According to DD-PBE0 on HSE06 geometries, Pt on Ga's site in InGaZnO4 (P2/m) (Ga and Zn ordered in rows, charge 0, spin 1/2, about Cs symmetry, nucleus: O with 2 Ga at 1.88 to 2.15 Å and 2 Zn at 1.99 Å, 3.61 Å from the atom with the most spin) (remark: the sign means little, as η is near 1) has a ¹⁷O quadrupole coupling constant of -2.54 MHz.